Calculated properties

CsRbLi2HfSe4 in P2, No. 3 by optB86b-vdW (remark: doubtful: it includes the strain energy of another functional's geometry) -> energy of mixing from Cs2Li2HfSe4 and Rb2Li2HfSe4 in the C222 structure 2.011 meV/atom